First-principles data

| Formula | Symmetry | System | Method | Remark | Result |
|---|---|---|---|---|---|
| the gas-phase silylation MoO2(acac)2 + SiH4 → MoO2(SiH3)(acac) + Hacac | - | Hacac: acetylacetone (enol), acac: acetylacetonate | PW6B95-D3(BJ)//ωB97X-D3(BJ) (ωB97X-V for some structures) | not checked against measurements | H(TS) − H(separated reactants) at 298 K on the singlet (S = 0) surface 194.1 kJ/mol |
| slab model of the orthorhombic Pca21 ZrO2 (100) surface (free-standing, 6 cation layers) | - | polar axis along c, 2 O per surface replaced by 2 F each, per 26 Å² cell | r²SCAN+rVV10 | not checked against measurements | average nearest-neighbour bond length in cation plane 1 counted inwards from the surface (mean of upper and lower faces) 2.095 Å; average nearest-neighbour bond length in cation plane 2 counted inwards from the surface (mean of upper and lower faces) 2.151 Å; average nearest-neighbour bond length in cation plane 3 counted inwards from the surface (mean of upper and lower faces) 2.149 Å |
| gaseous MoCl2(CO)3 | - | name: tricarbonyldichloromolybdenum | B2GP-PLYP-D3(BJ)//ωB97X-D3(BJ) | not checked against measurements; a ground state's spin is unsure | IP_vert 8.84 eV; first adiabatic ionization energy 8.29 eV; EA_v 2.45 eV; adiabatic electron affinity (AEA) 3.33 eV |
| MoO2F2 + Zn(C2H5)2 → MoO2(C2H5)F + Zn(C2H5)F (gas-phase ligand exchange) | - | - | ωB97X-D3(BJ) | - | r_Mo–C (new bond in product 1) 2.09 Å; Mayer bond index for the Mo-C bond formed in the first product 1.02; first product's Hirshfeld charge on molybdenum 0.97 e; Zn-F distance (new bond, second product) 1.76 Å; MBO(Zn–F) for the new bond in the second product 0.79; Hirshfeld atomic charge of Zn in the second reaction product 0.56 e |
| trigonal YOF | - | carbon at an interstitial site (C(i)) | DD-RSH-CAM | a lower state may be missing; the host's gap may be too wide; this method missed its lab check | (2+/4+) thermodynamic transition level above the valence band edge 4.30 eV; (2+/4+) thermodynamic transition level below the conduction band edge 4.22 eV; (1+/2+) thermodynamic transition level above the valence band edge 4.65 eV; (1+/2+) thermodynamic transition level below the conduction band edge 3.87 eV; (0/1+) thermodynamic transition level above the valence band edge 5.44 eV; (0/1+) thermodynamic transition level below the conduction band edge 3.09 eV |
| Rb2Au3Tl | Pmma | r2SCAN-relaxed structure, a < b < c | DFT-r2SCAN | - | ballistic conductance per unit area across the (111) plane 0.0821 ×10¹⁵ S/m² |
| Co(0001) (clean surface) | - | reaction HfCl4 → HfCl3* + Cl* at a full inhibitor layer of acetylacetone (enol) (bound by Hacac → C5H7O2* + ½ H2; 2.7 per nm²), 1.47 nm² supercell | r²SCAN+rVV10 | not checked against measurements; the inhibitors move aside, over an unknown barrier | reaction energy to the adsorbed products, relative to the separated reactants -0.70 eV |
| gas-phase reaction CdF → Cd + F | - | - | ωB97M(2)//PBE0-D3(BJ) | - | bond dissociation enthalpy at 298 K 247.5 kJ/mol |
| cyclo[CH(SiI)CHCHCHCH]* on Si-terminated RhSi(011) (MnP structure, b < a < c) | - | - | r²SCAN+rVV10//rev-vdW-DF2 | the same calculation in rev-vdW-DF2 missed its lab check | E_f (vs. HI(g), SiH4(g), CH4(g), H2(g)) 3.26 eV |
| N vacancy near the Si3N4/polar-Al0.25Ga0.75N interfaces | - | depth 3.7 Å in a-Si3N4 from interface 2 with the N face (000-1) of Al0.25Ga0.75N, site with 3 Si neighbours | DFT-HSE06 | one site in one model; the defect moves or rebonds away from this site | net spin magnetic moment in charge state +3 0.00 μB; smallest Si-Si interatomic distance across the vacant site (charge state +3) 4.76 Å |
| InCl3 adsorbed on hydroxylated wurtzite ZnO(0001), with 5.6 bridging OH per nm² | - | coverage 0.92 per nm², intact | HSE06-D3//r²SCAN+rVV10 | not checked against measurements; the slab has an unscreened polarization field; counts from the monomer, though the vapour can be largely dimers; a bond of the surface opens | E_ads (negative for stable adsorption) -3.85 eV |
| oxygen vacancy after addition of 2 H in the near-interface region of Al2O3 (amorphous) on In2O3(001) (bixbyite) | - | at a depth of 5.2 Å in amorphous Al2O3 from interface 1 | DFT-HSE06 | one site in one model; the passivant doesn't stay bonded at the defect; includes a wider rearrangement of the stack; this method missed its lab check | ε(+4/+2) − E_VBM of bixbyite In2O3 2.44 eV |